First-principles data

Compound	Space group	Case	Method	Result
Au3Hf2Pd	No. 99	Ti-for-Hf substitution (Ti_Hf) (next to 9 Au and 1 Pd), 1 in 8	r2SCAN	a-axis lattice constant 3.508 Å; unit-cell edge length c 8.649 Å; mean dopant-site bond length (CN = 10) 2.849 Å; relative variation of the volume per atom -1.026 %
Fe2NiPt	No. 139	-	HSE06	computed Eg 0.00 eV